At the SevenNet-l3i5 (machine-learned potential) level, the point defect C_N (next to 6 Ti) in scandium titanium tin nitride (ScTiSnN) (space group P-3m1, no. 164) (1 in 8) shows a ΔE_sub of 1.61 eV.
According to PET-OMAD-S (machine-learned potential), the point defect Cd_Hg (site 2 of 2) in magnesium mercury zinc telluride (MgHg2Zn3Te6) (space group P3m1, no. 156) (1 in 8) has a ΔE_sub of -0.49 eV.
At the r2SCAN+rVV10 level, the point defect F_O (3-fold site) in sodium cobalt tin oxide (Na2CoSnO4) (space group P2/m, no. 10) (1 in 16) (remark: doubtful: it includes the strain energy of another functional's geometry) shows a ΔE_sub of 0.15 eV.
According to r2SCAN+rVV10, the point defect Mn_Ir in Mg-Ir-Pt-Sn compound Mg4IrPtSn2 (space group P-6m2, no. 187) (1 in 4) (remark: doubtful) has a ΔE_sub of 2.30 eV.
According to MACE-MPA-0 (machine-learned potential), the point defect S_O (site 1 of 3) in silica (space group Ama2, no. 40) (1 in 32) has a ΔE_sub of 4.04 eV.
According to PET-OMAD-S (machine-learned potential), the point defect W_Ge in hafnium germanide (Hf2Ge) (space group I4/mcm, no. 140) (1 in 8) has a ΔE_sub of 3.24 eV.
According to SevenNet-l3i5 (machine-learned potential), the point defect Pd_Co in hafnium cobalt silicide (HfCoSi) (space group Pnma, no. 62) (1 in 8) has a ΔE_sub of 0.01 eV.
At the r2SCAN+D3(BJ)-ATM level, N substituting for O (site 2 of 3) in Ba2Ir3O8 (space group C2/m) (1 in 16) shows a ΔE_sub of 2.55 eV.
According to PET-OMat-S+D3(BJ) (machine-learned potential), Tl substituting for Hg in stannite Cu2HgGeTe4 (space group I-42m) (1 in 4) has a ΔE_sub of 0.32 eV.
According to DFT-r2SCAN, P substituting for Ru in RuO2 (space group Pa-3) (1 in 8) has a ΔE_sub of -0.38 eV.
At the MS0 level, the point defect Ga_As in zirconium nickel arsenide (ZrNi5As) (space group P4/mmm, no. 123) (1 in 4) (remark: doubtful: it includes the strain energy of another functional's geometry) shows a ΔE_sub of 0.15 eV.
According to DFT-PBEsol, the point defect Bi_Y in β-yttrium disilicate (1 in 6) has a ΔE_sub of 6.35 eV.
At the OFR2 level, the point defect Re_Al in aluminum diboride (space group P-3m1, no. 164) (1 in 18) (remark: doubtful: it includes the strain energy of another functional's geometry) shows a ΔE_sub of 0.10 eV.
At the optB88-vdW level, the point defect Se_Br in CuAs7PS7Br (space group P2_1/c, no. 14) (1 in 4) (remark: doubtful: it includes the strain energy of another functional's geometry) shows a ΔE_sub of 1.90 eV.
At the DFT-PBEsol level, Se substituting for S (site 3 of 3) in CdHg2S3 (space group Cc) (1 in 18) shows a ΔE_sub of 0.06 eV.
At the MACE-MPA-0 (machine-learned potential) level, the point defect Y_Hf (6-fold site) in Hf3Co4Ge2Si2 (space group C2/m, no. 12) (1 in 9) shows a ΔE_sub of -0.09 eV.
According to DFT-r2SCAN, the point defect Pb_Ag in Au-Ag-In compound AuAg2In (space group I4/mmm, no. 139) (1 in 18) has a ΔE_sub of 0.74 eV.
According to MS-B86bl, Au substituting for Ru in Ru2B3 (space group P63/mmc) (1 in 16) (remark: doubtful: it includes the strain energy of another functional's geometry) has a ΔE_sub of 3.84 eV.
According to DFT-r2SCAN, the point defect Co_Ag in silver manganese tin sulfide (Ag2MnSnS4) (space group I-42m, no. 121) (1 in 8) has a ΔE_sub of 0.38 eV.
According to PET-MAD-S 1.6 (machine-learned potential), Bi substituting for Sn (site 7 of 8) in Sn8Ge3Si5 (space group Pm) (1 in 16) has a ΔE_sub of 0.57 eV.
At the r2SCAN+D3(BJ) level, Ta substituting for W (site 2 of 2) in W2TiMoSe8 (space group Cm) (1 in 4) shows a ΔE_sub of -0.86 eV.
According to r2SCAN+SOC, Sn substituting for Bi in Ag4BiSb (space group F-43m) (1 in 4) (remark: doubtful: it includes the strain energy of another functional's geometry) has a ΔE_sub of -0.14 eV.
At the MS-PBEl level, the point defect Zn_Li in lithium triniobate (space group P2_1/m, no. 11) (1 in 4) (remark: doubtful: it includes the strain energy of another functional's geometry) shows a ΔE_sub of 2.81 eV.
At the DFT-r2SCAN level, Te substituting for Sb (10-fold site) in RbKAuSb (space group Amm2) (1 in 8) shows a ΔE_sub of -0.06 eV.